Simulation summary

PtAg3 (Pm-3m) by GGA-PBEsol (remark: doubtful) => density of states N(E) averaged over approximately EF ± 0.2 eV 0.295 states/eV per atom
YAlO3 (Imma), (001)-plane biaxial strain: -2% by GLLB-SC => electron effective mass 0.84 mₑ
CdHgS2 (P-4m2) by PBEsol+D3(BJ) => formation energy per atom -0.47 eV per atom
In2PSb (P-4m2) by GGA-PBE => average volume per atom 30.9 Å^3/atom
InVC2 (R3m) by PET-OMat-S (machine-learned potential) => Voigt–Reuss–Hill shear modulus 40.89 GPa, aggregate Young's modulus Y (VRH) 111.3 GPa, c11 213.0 GPa, c12 118.8 GPa, c13 82.85 GPa, c33 205.7 GPa
CdSnO2 (P4mm), at 4.5 gigapascals by PBE+D3(BJ)+SOC => theoretical E_gap 0.26 eV
TiWO5 (Pmn21), on the lattice of HfWO5 by GGA-PBE => theoretical E_gap 1.18 eV
MgZn2Te3 (Imm2) by GGA-PBE => direction-averaged hole mass mh (harmonic mean) 0.254 mₑ
CaPbTi2O6 (Pmm2) by HSE => theoretical E_gap 3.90 eV
K2AgInCl6 (Fm-3m) by GGA-PBE (remark: doubtful) => transverse acoustic velocity vT in polycrystalline form 1.490 km/s, Debye temperature from elastic constants 163.4 K
Au2In6Sn (P-3m1), (0001)-plane biaxial strain: -1.2% by r²SCAN => average volume per atom 25.5 Å^3/atom
Cr2Ru3Si (P63/mmc) by GGA-PBE => formation energy per atom 0.14 eV per atom